First-principles data

Crystal & Symmetry & System & Functional & Remark & Result \\
\hline
Ge$_2$S$_3$Sb & P2$_1$/m & for T = 600 K & r2SCAN+rVV10 & metallic, and in good metals electrons carry most of the heat; the lattice part leaves out scattering by electrons, so may be too high & lattice thermal conductivity κ$_L$ 1.1 W/mK; isotopically pure κ$_{ph}$ 1.1 W/mK; lattice thermal conductivity of a polycrystal with 100 nm grains 0.97 W/mK; lattice thermal diffusivity 0.62 mm²/s; ρc_v 1.73 MJ/(m³ K); heat-capacity-weighted mean anharmonic linewidth relative to frequency (%) 7.2 \\
Ca$_2$N$_3$V & C2/c & for T = 600 K & r2SCAN & - & lattice thermal conductivity κ$_L$ 2.1 W/mK; isotopically pure κ$_{ph}$ 2.1 W/mK; lattice thermal conductivity of a polycrystal with 100 nm grains 1.9 W/mK; lattice thermal diffusivity 0.76 mm²/s; ρc_v 2.73 MJ/(m³ K); heat-capacity-weighted mean anharmonic linewidth relative to frequency (%) 4.9 \\
BrFeO$_3$Sr$_2$ & P4/nmm & for T = 600 K & r2SCAN+U+rVV10 & - & lattice thermal conductivity κ$_L$ in the a direction 2.7 W/mK; lattice thermal conductivity along the b axis 2.7 W/mK \\
Ba3Sc2TeO9 & P63mc & at 300 K & r2SCAN & - & lattice thermal conductivity κ$_L$ 2.1 W/mK; isotopically pure κ$_{ph}$ 2.1 W/mK; lattice thermal conductivity of a polycrystal with 100 nm grains 1.8 W/mK; lattice thermal diffusivity 0.92 mm²/s; ρc_v 2.28 MJ/(m³ K); heat-capacity-weighted mean anharmonic linewidth relative to frequency (%) 3.2 \\
AlCu$_2$InSe$_4$ & I$\bar{4}$2m & for T = 300 K & r2SCAN & - & lattice thermal conductivity κ$_L$ 5.7 W/mK; isotopically pure κ$_{ph}$ 5.7 W/mK; lattice thermal conductivity of a polycrystal with 100 nm grains 2.2 W/mK; lattice thermal diffusivity 3.4 mm²/s; ρc_v 1.69 MJ/(m³ K); heat-capacity-weighted mean anharmonic linewidth relative to frequency (%) 2.4 \\
CaBi(BO3)2 & R-3 & at 300 K & r2SCAN & - & lattice thermal conductivity κ$_L$ in the a direction 4.1 W/mK; lattice thermal conductivity along the b axis 4.1 W/mK; κ$_{ph}$ ∥ c 3.0 W/mK \\
Li3SbO4 & P2/c & at 300 K & r2SCAN & - & lattice thermal conductivity κ$_L$ 4.5 W/mK; isotopically pure κ$_{ph}$ 4.5 W/mK; lattice thermal conductivity of a polycrystal with 100 nm grains 3.2 W/mK; lattice thermal diffusivity 1.4 mm²/s; ρc_v 3.29 MJ/(m³ K); heat-capacity-weighted mean anharmonic linewidth relative to frequency (%) 4.0 \\
Ca3Mg2Cu2As4 & P-3m1 & at 300 K & r2SCAN & - & lattice thermal conductivity κ$_L$ 4.0 W/mK; isotopically pure κ$_{ph}$ 4.0 W/mK; lattice thermal conductivity of a polycrystal with 100 nm grains 2.9 W/mK; lattice thermal diffusivity 2.2 mm²/s; ρc_v 1.83 MJ/(m³ K); heat-capacity-weighted mean anharmonic linewidth relative to frequency (%) 1.2 \\
Ag$_2$CdSe$_2$SiTe$_2$ & Fmm2 & for T = 300 K & r2SCAN+rVV10 & - & lattice thermal conductivity κ$_L$ in the a direction 0.56 W/mK; lattice thermal conductivity along the b axis 0.54 W/mK; κ$_{ph}$ ∥ c 0.33 W/mK \\
TlTmTe2 & R-3m & at 300 K & r2SCAN+rVV10 & - & lattice thermal conductivity κ$_L$ 1.3 W/mK; isotopically pure κ$_{ph}$ 1.3 W/mK; lattice thermal conductivity of a polycrystal with 100 nm grains 1.0 W/mK; lattice thermal diffusivity 1.1 mm²/s; ρc_v 1.23 MJ/(m³ K); heat-capacity-weighted mean anharmonic linewidth relative to frequency (%) 3.0 \\
Co$_2$MnSe$_4$ & Fd$\bar{3}$m & for T = 300 K & r2SCAN & - & lattice thermal conductivity κ$_L$ 12 W/mK; isotopically pure κ$_{ph}$ 13 W/mK; lattice thermal conductivity of a polycrystal with 100 nm grains 5.8 W/mK; lattice thermal diffusivity 5.9 mm²/s; ρc_v 2.04 MJ/(m³ K); heat-capacity-weighted mean anharmonic linewidth relative to frequency (%) 0.48 \\
BaPdO2 & Cmcm & at 300 K & r2SCAN & - & lattice thermal conductivity κ$_L$ in the a direction 4.2 W/mK; lattice thermal conductivity along the b axis 5.8 W/mK; κ$_{ph}$ ∥ c 11 W/mK \\